O8 Ti1 V2 W1 in P2/m, external pressure of 8 GPa | TPSS | net magnetic moment 0.28 μB per atom
NaFeSn2O6 in C2/c, +1.6% biaxial strain in the (001) plane, other dimensions held | optB88-vdW (remark: not the ground state) | net magnetic moment 0.50 μB per atom
FeCo3PtNi3 in P-4m2 | PBEsol | net magnetic moment 1.25 μB per atom
C1 Fe1 Ir1 Te1 in Pmn2$_{1}$ | HSE06 | net magnetic moment 0.00 μB per atom
Pb2FeNbO6 in P4/mmm | LDA (VWN) | net magnetic moment 0.37 μB per atom
Ba3 Cr2 Mn1 O9 in C2 | r2SCAN | net magnetic moment 0.47 μB per atom
Cl3 Cr1, atomically thin sheet, strained +1% along both in-plane axes | LDA | net magnetic moment 0.75 μB per atom
Co1 Ge1 Mg1 O4 in Imma, biaxial ε$_{∥}$ = +1%, (010) plane | PBEsol | net magnetic moment 0.00 μB per atom
Ca1 Fe1 Nb1 O6 Sr1 in F-43m | HSE06 (remark: not the ground state) | net magnetic moment 0.50 μB per atom
Cr1 Ta1 Te4 in P2/m | LDA | net magnetic moment 0.39 μB per atom
IrCo2Ni in Pmmm | PBE (remark: not the ground state) | net magnetic moment 1.02 μB per atom
EuCaHfTiO6 in F-43m | PBE | net magnetic moment 0.70 μB per atom
KRb3Ni2O4 in Amm2, +2.4% biaxial strain in the (001) plane, other dimensions held | PBE | net magnetic moment 0.40 μB per atom
NaLiVO2 in Cm, +1.5% uniaxial strain along [010] | PBE | net magnetic moment 0.00 μB per atom
Co1 Rh7 Ru6 in P3m1, biaxial ε$_{∥}$ = +1%, (0001) plane | PBE | net magnetic moment 0.11 μB per atom
Co2 Pd1 in P-3m1 | PBEsol | net magnetic moment 1.24 μB per atom
TiTaO4 in Cmmm | PBEsol | net magnetic moment 0.09 μB per atom
Cr1 F6 Li1 Pt1 in P-31c | PBE+U | net magnetic moment 0.11 μB per atom
Nb1 O4 V1 in Cmmm | PBEsol | net magnetic moment 0.30 μB per atom
RbSrCoO3 in Cmce | PBE+U | net magnetic moment 0.00 μB per atom
Co3 Mn2 Ni3 in Pmm2, sheared by +6.75% between the [100] and [001] axes | PBEsol | net magnetic moment 0.86 μB per atom
B2 Ba1 Mn2 O6 in I4/mcm | r2SCAN | net magnetic moment 0.00 μB per atom
Ca2 Ni3 O8 V1 in P2/c | r2SCAN | net magnetic moment 0.36 μB per atom
B2 Co1 Ni3 in Fmm2 | LDA | net magnetic moment 0.10 μB per atom
Ni3 Pt1 in P-6m2, lattice parameters set to Ni$_{3}$Fe values | PBEsol | net magnetic moment 0.55 μB per atom [experiment: unstrained Ni0.75Pt0.25 (alloy): saturation moment per atom = 0.44 μB]
Fe2 O6 Rb1 in Fd-3m, lattice parameters set to RbOs$_{2}$O$_{6}$ values | RPBE | net magnetic moment 0.78 μB per atom
Ba2RuSnO6 in P4/mmm | WC | net magnetic moment 0.21 μB per atom
Fe1 Mn1 Te2, atomically thin sheet | PBEsol | net magnetic moment 0.95 μB per atom
F6 Na1 Pt1 V1 in P4$_{2}$nm | PBE+U | net magnetic moment 0.00 μB per atom
Ba2 Cr3 Mg1 O9 in Fmm2 | r2SCAN | net magnetic moment 0.40 μB per atom
Mn1 Na2 Ni1 O3 in P2$_{1}$2$_{1}$2$_{1}$ | r2SCAN | net magnetic moment 0.00 μB per atom
Al4 Cd1 Cu1 O8 in F-43m, biaxial ε$_{∥}$ = +1%, (001) plane | vdW-DF | net magnetic moment 0.07 μB per atom